Computed values

According to LAK on r²SCAN geometries, a Ga atom (bonded to 4 O; 2.71 Å from the defect) at interstitial H (charge -1; as a hydroxyl; nearest metals In at 2.5 Å, In at 2.6 Å, In at 2.6 Å, Ga at 2.7 Å and Zn at 3.0 Å) in amorphous mixed oxide of indium, gallium and zinc in the atomic proportions 5:1:3 (remark: such values missed their lab check; a learned potential made the glass; it may ionize in a larger cell; metals trap two of the electrons, and in HSE06 such forms are almost never as stable as charge +1) has a quadrupole coupling C_Q of ⁷¹Ga of 12.1 MHz.